Calculated properties

PBE0-D3(BJ)/SMD//B3LYP-D4 predicts that Si-O bond breaking by H2PO4⁻(aq) in SiO2 modeled as a Si(OSiH3)F2-OSiH3 cluster (3 further explicit waters, etchant at 1 mol/L, an alternative to the lowest path found, associative path) (remark: this method missed its lab check) has an activation free energy at 25 °C (largest rise from the reactants or any earlier minimum) of 43.3 kJ/mol.

LC-ωPBE-D3(BJ)/SMD//B3LYP-D4 gives the aqueous cleavage of the Si-O bond of SiF-O at a corner of the cage Si4O6, whose other corners bear H (a cluster model of SiO2) by water (3 further explicit waters, in pure water, associative path) (remark: this method missed its lab check) an activation free energy at 25 °C (largest rise from the reactants or any earlier minimum) of 32.1 kJ/mol and a log10 k (Eyring, per bond, k in s⁻¹, 25 °C, pure water) of 7.2.

r2SCAN-D4/SMD//B3LYP-D4 gives the aqueous Si(CH3)(NH2)2-NHSiH3 + HF reaction (Si–N cleavage, SiCN cluster model) (3 further explicit waters, etchant at 1 mol/L, associative path) (remark: this method missed its lab check; probably overstates the barrier, as another protonated group would leave first; ωB97M-V's Si-N barriers are far below those from measured etch rates) a Δ‡G at 25 °C (greatest increase from the reactants or any preceding local minimum, counting those off the path) of 67.3 kJ/mol and a log10 k (Eyring, per bond, k in s⁻¹, 25 °C, 1 M etchant) of 1.0.

PBE0-D3(BJ)/SMD//B3LYP-D4 gives the aqueous Si(OH)2F-OSi(OH)3 + HCl reaction (Si–O cleavage, SiO2 cluster model) (3 further explicit waters, etchant at 1 mol/L, its parts already together, associative path) (remark: this method missed its lab check) an activation free energy at 25 °C (largest rise from the reactants or any earlier minimum) of 91.7 kJ/mol and a log10 of the Eyring rate constant per bond (s⁻¹) at 25 °C and 1 M preassociated etchant of -3.3.

ωB97M-V/SMD//B3LYP-D4 gives Si–O scission by HF2⁻(aq) in the Si(OH)3-OGe(OH)3 cluster representing the oxide of SiGe (3 further explicit waters, etchant at 1 mol/L, associative path) (remark: this method missed its lab check) an activation free energy at 25 °C (largest rise from the reactants or any earlier minimum) of 42.6 kJ/mol, a log10 k (Eyring, per bond, k in s⁻¹, 25 °C, 1 M etchant) of 5.3 and a per-bond log_10(k_TST/L mol⁻¹ s⁻¹) at 25 °C in the dilute limit of 5.3.

ωB97M-V/C-PCM//B3LYP-D4 predicts that the aqueous cleavage of the Si-Si bond of Si(OSiH3)(SiH3)(OH)-SiH3 (a cluster model of silicon with oxygen) by HF (3 further explicit waters, etchant at 1 mol/L, an alternative to the lowest path found, associative path) (remark: this method missed its lab check) has an activation free energy at 25 °C (largest rise from the reactants or any earlier minimum) of 84.4 kJ/mol.

r2SCAN-D4/SMD//B3LYP-D4 gives the aqueous cleavage of the Ga-As bond of Ga(OH)2(H2O)-AsH2 (a cluster model of GaAs) by acid hydrolysis with H3O⁺ (1 further explicit water, etchant at 1 mol/L, hydrolysis) (remark: this method missed its lab check; the metal has fewer neighbors than in many solids, so may react far more easily than its film; the metal may hold too few waters; with so few waters the separated reactants lie too high, so the etchant seems too reactive; ωB97M-V's barriers on metals are below measured ones) an activation free energy at 25 °C (largest rise from the reactants or any earlier minimum) of 61.0 kJ/mol and a log10 k (Eyring, per bond, k in s⁻¹, 25 °C, 1 M etchant) of 2.1.

r2SCAN-D4/SMD//B3LYP-D4 gives the aqueous cleavage of the Si-N bond of Si(NH2)2(OH)-NHSiH3 (a cluster model of silicon nitride) by H2O2 (keeping its O-O bond) (3 further explicit waters, etchant at 1 mol/L, an alternative to the lowest path found, associative path) (remark: this method missed its lab check; ωB97M-V's Si-N barriers are far below those from measured etch rates) an activation free energy at 25 °C (largest rise from the reactants or any earlier minimum) of 46.2 kJ/mol.

ωB97M-V/C-PCM//B3LYP-D4 gives the aqueous cleavage of the Ge-Si bond of GeH(GeH3)2-SiH3 (a cluster model of SiGe) by water (3 further explicit waters, in pure water, an alternative to the lowest path found, direct path with no adduct) (remark: this method missed its lab check; ωB97M-V's barriers for Ge and SiGe are far above those from measured etch rates) an activation free energy at 25 °C (largest rise from the reactants or any earlier minimum) of 220.3 kJ/mol.

LC-ωPBE-D3(BJ)/SMD//B3LYP-D4 gives the aqueous cleavage of the B-O bond of [B(OH)2F-OSiH3]⁻ (a cluster model of borosilicate glass) by H3PO4 (3 further explicit waters, etchant at 1 mol/L, dissociative path) (remark: this method missed its lab check) an activation free energy at 25 °C (largest rise from the reactants or any earlier minimum) of 39.4 kJ/mol and a log10 k (Eyring, per bond, k in s⁻¹, 25 °C, 1 M etchant) of 5.9.

ωB97M-V/C-PCM//B3LYP-D4 predicts that the Si-N cleavage reaction in silicon nitride wet etching by aqueous H2PO4⁻ (model cluster Si(OH)3-NH2) (3 further explicit waters, etchant at 1 mol/L, associative path) (remark: this method missed its lab check; ωB97M-V's Si-N barriers are far below those from measured etch rates) has an activation free energy at 25 °C (largest rise from the reactants or any earlier minimum) of 25.2 kJ/mol and a log10 k (Eyring, per bond, k in s⁻¹, 25 °C, 1 M etchant) of 8.4.

ωB97M-V/SMD//B3LYP-D4 gives H3O⁺-assisted hydrolysis of Si(NH2)3–NHCH3 (a cluster mimicking SiCN) at the Si–N bond in water (3 further explicit waters, etchant at 1 mol/L, an alternative to the lowest path found, associative path) (remark: this method missed its lab check; ωB97M-V's Si-N barriers are far below those from measured etch rates) an activation free energy at 25 °C (largest rise from the reactants or any earlier minimum) of 34.8 kJ/mol.

ωB97M-V/C-PCM//B3LYP-D4 predicts that the aqueous cleavage of the Al-O bond of [Al(H2O)5-OH2]³⁺ by water (3 further explicit waters, in pure water, water exchange) (remark: this method missed its lab check; continuum solvation is poor at so high a charge; ωB97M-V's barriers on metals are below measured ones) has an activation free energy at 25 °C (largest rise from the reactants or any earlier minimum) of 54.9 kJ/mol and a log10 k (Eyring, per bond, k in s⁻¹, 25 °C, pure water) of 3.2.

ωB97M-V/C-PCM//B3LYP-D4 gives Si-N bond scission by aqueous HF in SiH(OH)2-NHSiH3 (a model cluster for Si3N4) (3 further explicit waters, etchant at 1 mol/L, an alternative to the lowest path found, associative path) (remark: this method missed its lab check; ωB97M-V's Si-N barriers are far below those from measured etch rates) an activation free energy at 25 °C (largest rise from the reactants or any earlier minimum) of 64.4 kJ/mol.

ωB97M-V/SMD//B3LYP-D4 predicts that the aqueous cleavage of the Si-H bond of Si(GeH3)(SiH3)(OH)-H (a cluster model of SiGe) by HF2⁻ (3 further explicit waters, etchant at 1 mol/L, associative path) (remark: this method missed its lab check) has an activation free energy at 25 °C (largest rise from the reactants or any earlier minimum) of 51.9 kJ/mol, a log10 k (Eyring, per bond, k in s⁻¹, 25 °C, 1 M etchant) of 3.7 and a per-bond log_10(k_TST/L mol⁻¹ s⁻¹) at 25 °C in the dilute limit of 3.7.

ωB97M-V/C-PCM//B3LYP-D4 gives the aqueous oxidation of the Si-H bond of SiH2F-H by peracetic acid (3 further explicit waters, etchant at 1 mol/L, multistep oxidation) (remark: this method missed its lab check) an activation free energy at 25 °C (largest rise from the reactants or any earlier minimum) of 97.8 kJ/mol and a log10 k (Eyring, per bond, k in s⁻¹, 25 °C, 1 M etchant) of -4.3.

ωB97M-V/SMD//B3LYP-D4 gives the Si-N bond-breaking reaction in wet etching of silicon nitride by aqueous HF plus H3O⁺ (cluster model SiF3-N(SiH3)2) (3 further explicit waters, etchant at 1 mol/L, its parts already together, an alternative to the lowest path found, associative path) (remark: this method missed its lab check; ωB97M-V's Si-N barriers are far below those from measured etch rates) an activation free energy at 25 °C (largest rise from the reactants or any earlier minimum) of 44.9 kJ/mol.

ωB97M-V/C-PCM//B3LYP-D4 predicts that the aqueous cleavage of the Si-O bond of Si(OSi(OH)3)(OH)2-OSi(OH)3 (a cluster model of SiO2) by HF with H3O⁺ (3 further explicit waters, etchant at 1 mol/L, its parts already together, associative path) (remark: this method missed its lab check) has an activation free energy at 25 °C (largest rise from the reactants or any earlier minimum) of 58.5 kJ/mol and a log10 of the Eyring rate constant per bond (s⁻¹) at 25 °C and 1 M preassociated etchant of 2.5.

LC-ωPBE-D3(BJ)/SMD//B3LYP-D4 predicts that the breaking of the Y-O bond in a cluster model of Y2O3, YCl2(H2O)-OY(OH)2(H2O), by aqueous H2O2 along a pathway that preserves the latter's O-O bond (3 further explicit waters, etchant at 1 mol/L, an alternative to the lowest path found, a path on which the metal first binds the new group) (remark: this method missed its lab check; rough, as a constrained structure stands in for a saddle; the metal has fewer neighbors than in many solids, so may react far more easily than its film; the metal may hold too few waters; ωB97M-V's barriers on metals are below measured ones; forms with a further bridge, which can be much lower, were left out) has an activation free energy at 25 °C (largest rise from the reactants or any earlier minimum) of 47.6 kJ/mol.

PBE0-D3(BJ)/SMD//B3LYP-D4 gives the aqueous cleavage of the Si-O bond of Si(OH)3-OGa(OH)2(H2O) (a cluster model of a silicate of Ga) by H3PO4 (3 further explicit waters, etchant at 1 mol/L, associative path) (remark: this method missed its lab check; the metal has fewer neighbors than in many solids, so may react far more easily than its film; the metal may hold too few waters; forms with a further bridge, which can be much lower, were left out) an activation free energy at 25 °C (largest rise from the reactants or any earlier minimum) of 58.6 kJ/mol and a log10 k (Eyring, per bond, k in s⁻¹, 25 °C, 1 M etchant) of 2.5.

r2SCAN-D4/SMD//B3LYP-D4 predicts that Sn-O bond breaking by OH⁻(aq) in SnO2 modeled as a Sn(OH)3-OSn(OH)3 cluster (2 further explicit waters, etchant at 1 mol/L, hydrolysis) (remark: this method missed its lab check; the metal has fewer neighbors than in many solids, so may react far more easily than its film; the metal may hold too few waters; ωB97M-V's barriers on metals are below measured ones; forms with a further bridge, which can be much lower, were left out) has an activation free energy at 25 °C (largest rise from the reactants or any earlier minimum) of 45.2 kJ/mol and a log10 k (Eyring, per bond, k in s⁻¹, 25 °C, 1 M etchant) of 4.9.

ωB97M-V/SMD//B3LYP-D4 predicts that the Si-N cleavage reaction in silicon nitride wet etching by aqueous H2F3⁻ (model cluster Si(NH2)3-NHSiH3) (3 further explicit waters, etchant at 1 mol/L, an alternative to the lowest path found, associative path) (remark: this method missed its lab check; ωB97M-V's Si-N barriers are far below those from measured etch rates) has an activation free energy at 25 °C (largest rise from the reactants or any earlier minimum) of 45.8 kJ/mol.

LC-ωPBE-D3(BJ)/SMD//B3LYP-D4 predicts that the Si(NH2)3-NH2 + H3O⁺ acid hydrolysis reaction in water (Si–N cleavage, silicon nitride cluster model) (3 further explicit waters, etchant at 1 mol/L, associative path) (remark: this method missed its lab check; ωB97M-V's Si-N barriers are far below those from measured etch rates) has an activation free energy at 25 °C (largest rise from the reactants or any earlier minimum) of 44.8 kJ/mol and a log10 k (Eyring, per bond, k in s⁻¹, 25 °C, 1 M etchant) of 4.9.

LC-ωPBE-D3(BJ)/SMD//B3LYP-D4 predicts that the reaction of HF with the SiF2O(SiH2O) ring (a cluster representing strained SiO2) in water that breaks the Si–O bond of SiF2-O (3 further explicit waters, etchant at 1 mol/L, associative path) (remark: this method missed its lab check; rough, as its top isn't a saddle) has an activation free energy at 25 °C (largest rise from the reactants or any earlier minimum) of 37.7 kJ/mol and a log10 k (Eyring, per bond, k in s⁻¹, 25 °C, 1 M etchant) of 6.2.

DLPNO-CCSD(T)/CBS//B3LYP-D4 plus ωB97M-V/SMD solvation predicts that the aqueous oxidation of the Si-Si bond of Si(SiH3)(CH3)(OH)-SiH3 (a cluster model of silicon with carbon) by HO2⁻ (3 further explicit waters, etchant at 1 mol/L, multistep oxidation) (remark: this method missed its lab check) has an activation free energy at 25 °C (largest rise from the reactants or any earlier minimum) of 43.0 kJ/mol and a log10 k (Eyring, per bond, k in s⁻¹, 25 °C, 1 M etchant) of 5.3.

DLPNO-CCSD(T)/CBS//B3LYP-D4 plus ωB97M-V/SMD solvation gives the reaction of SiH2(SiH3)-SiH3 with H2O2/HCl in water (Si-Si bond oxidation, silicon cluster model) (3 further explicit waters, etchant at 1 mol/L, its parts already together, one-step oxidation) (remark: this method missed its lab check) an activation free energy at 25 °C (largest rise from the reactants or any earlier minimum) of 136.1 kJ/mol and a log10 of the Eyring rate constant per bond (s⁻¹) at 25 °C and 1 M preassociated etchant of -11.0.

ωB97M-V/C-PCM//B3LYP-D4 gives the HF-aided reaction of liquid water with Si(SiH3)3-Br (a cluster model of silicon after a halogen etch) that breaks the Si-Br bond (3 further explicit waters, etchant at 1 mol/L, an alternative to the lowest path found, direct path with no adduct) (remark: this method missed its lab check) an activation free energy at 25 °C (largest rise from the reactants or any earlier minimum) of 50.5 kJ/mol.

PBE0-D3(BJ)/SMD//B3LYP-D4 predicts that hydrolytic Si–O scission aided by H3PO4(aq) in the Si(OSiH3)2(CH3)-OSiH3 cluster representing a low-k SiCOH dielectric (3 further explicit waters, etchant at 1 mol/L, associative path) (remark: this method missed its lab check) has an activation free energy at 25 °C (largest rise from the reactants or any earlier minimum) of 106.6 kJ/mol and a log10 k (Eyring, per bond, k in s⁻¹, 25 °C, 1 M etchant) of -5.9.

PBE0-D3(BJ)/SMD//B3LYP-D4 predicts that the aqueous cleavage of the Ta-O bond of TaO(OH)2-OTaO(OH)2 (a cluster model of Ta2O5) by OH⁻ (3 further explicit waters, etchant at 1 mol/L, hydrolysis) (remark: this method missed its lab check; the metal has fewer neighbors than in many solids, so may react far more easily than its film; the metal may hold too few waters; ωB97M-V's barriers on metals are below measured ones; forms with a further bridge, which can be much lower, were left out) has an activation free energy at 25 °C (largest rise from the reactants or any earlier minimum) of 63.6 kJ/mol and a log10 k (Eyring, per bond, k in s⁻¹, 25 °C, 1 M etchant) of 1.7.

DLPNO-CCSD(T)/CBS//B3LYP-D4 plus ωB97M-V/SMD solvation predicts that the aqueous cleavage of the B-O bond of B(OH)2-OSi(OH)3 (a cluster model of borosilicate glass) by HF with H3O⁺ (3 further explicit waters, etchant at 1 mol/L, its parts already together, associative path) (remark: this method missed its lab check) has an activation free energy at 25 °C (largest rise from the reactants or any earlier minimum) of 54.0 kJ/mol and a log10 of the Eyring rate constant per bond (s⁻¹) at 25 °C and 1 M preassociated etchant of 3.3.

PBE0-D3(BJ)/SMD//B3LYP-D4 predicts that the aqueous cleavage of the Si-O bond of Si(OH)2-O in the ring Si(OH)2O(SiH2O)3 (a cluster model of SiO2) by H3PO4 (3 further explicit waters, etchant at 1 mol/L, associative path) (remark: this method missed its lab check) has an activation free energy at 25 °C (largest rise from the reactants or any earlier minimum) of 72.0 kJ/mol and a log10 k (Eyring, per bond, k in s⁻¹, 25 °C, 1 M etchant) of 0.2.

DLPNO-CCSD(T)/CBS//B3LYP-D4 plus ωB97M-V/SMD solvation predicts that the aqueous oxidation of the Si-Si bond of SiH3-SiH3 (a cluster model of silicon) by H2O2 with F⁻ (3 further explicit waters, etchant at 1 mol/L, its parts already together, an alternative to the lowest path found, multistep oxidation) (remark: this method missed its lab check) has an activation free energy at 25 °C (largest rise from the reactants or any earlier minimum) of 99.4 kJ/mol.